Calculations on Mo3S5Se [P3m1] with HSE06+D3(BJ) yield a calculated lowest direct band-gap energy E_dir of 1.655 eV.